Computed values

crystal; space group; system; functional; net spin moment [μB/atom]
LaEuVPO8; I-4m2, #119; -; HSE; 0.5
FeCoB (iron cobalt boride); Ima2, #46; (010) surface plane, 10.0-Å-thick slab; GGA-PBE; 1.1
tetragonal molybdenum dioxide(100); -; 4.7-Å-thick slab; LDA; 0.2
ordered FeSe0.5Te0.5; Pmmn, #59; -; vdW-DF-cx; 0.9